DFT results

compound & system & theory & remark & result \\
\hline
MoO$_2$Br$_2$ + SiH$_2$Cl$_2$ → MoH(O)$_2$Br + SiHBrCl$_2$ (gas-phase ligand exchange) & - & CCSD(T)//ωB97X-D3(BJ) & not checked against measurements; its basis overbinds saddles with such heavy atoms, so the barrier is probably too low & activation enthalpy ΔH‡ at 298 K for the singlet pathway from isolated reactants 103.2 kJ/mol \\
the gas-phase reaction Al(C2H5)2Cp → AlH(C2H5)Cp + C2H4 & - & ωB97M-V//PBE0-D3(BJ) & this method missed its lab check on main-group barriers & ΔH‡ at 298 K for one step 161.7 kJ/mol \\
TiI4 + Si2H6 → TiHI3 + SiH3SiH2I (gas-phase ligand exchange) & - & CCSD(T)//ωB97X-D3(BJ) & not checked against measurements; its basis overbinds saddles with such heavy atoms, so the barrier is probably too low & activation enthalpy ΔH‡ at 298 K for the singlet pathway from isolated reactants 104.0 kJ/mol \\
the gas-phase abstraction Ni(tmeda)Cl2 + H → Ni(tmeda)Cl + HCl & tmeda: tetramethylethylenediamine & r2SCAN-D4//ωB97X-D3(BJ) & the same calculation in ωB97M-V missed its lab check on activation energies; the saddle lies below the separated products & ΔH‡(298 K) relative to separated reactants on the doublet surface -89.6 kJ/mol \\